TiK2PoS2 (Cmcm) | HSE06 | computed minimum direct band gap: 1.14 eV | bandgap calculated with spin–orbit coupling (SOC): 1.00 eV | computed direct band gap with SOC: 1.00 eV
KY(NH2)4 (C2/c) | HSE06 | computed minimum direct band gap: 4.30 eV | bandgap calculated with spin–orbit coupling (SOC): 4.25 eV
K3CuC4N4 (R3c) | HSE06 | computed minimum direct band gap: 5.62 eV | bandgap calculated with spin–orbit coupling (SOC): 5.56 eV
AsTeS2 (P1) | HSE06 | computed minimum direct band gap: 1.58 eV | bandgap calculated with spin–orbit coupling (SOC): 1.49 eV | computed direct band gap with SOC: 1.59 eV
Na2NiCl5 (P21/m) | HSE06 | computed minimum direct band gap: 1.58 eV
C6H15NO4 (P-3) | r2SCAN+rVV10 | computed minimum direct band gap: 6.04 eV
SnAlAgSe4 (Imma) | HSE06 | computed minimum direct band gap: 0.75 eV | bandgap calculated with spin–orbit coupling (SOC): 0.61 eV | computed direct band gap with SOC: 0.63 eV [expt.: SnAlAgSe4 (tetragonal): band gap = 1.85 eV]
Ba4PdO6 (R-3c) | HSE06 | computed minimum direct band gap: 2.90 eV | bandgap calculated with spin–orbit coupling (SOC): 2.90 eV